crystal, symmetry, theory, volume per atom [Å^3/atom]
Hf5TiIn4, P4/mmm, DFT (r2SCAN), 21
Cu5AlSi, Cmcm, DFT (r2SCAN), 12
CsNpCl6, R-3m, r2SCAN+rVV10, 34
CoPtSe4, C2/m, r2SCAN+rVV10, 19
Mg5Ga2Al, P63/mmc, DFT (r2SCAN), 21
Sr3Zn2Ge3, Cmcm, DFT (r2SCAN), 24
Hf5Mn4Fe, P4/mmm, DFT (r2SCAN), 17
BiTeSe, C2/m, r2SCAN+rVV10, 33
NiPdPt2, P4/mmm, DFT (r2SCAN), 14
CaFe2C2, Fddd, DFT (r2SCAN), 11
CeBiNpN2, I4mm, DFT (r2SCAN), 21
VRh2, Pnma, DFT (r2SCAN), 14
BaRhSn3, I4mm, DFT (r2SCAN), 27
NaCu2TaS4, Ama2, DFT (r2SCAN), 24
CaCu6Sb2, P4/mmm, DFT (r2SCAN), 17
Pr2MgPtO6, P21/c, DFT (r2SCAN), 12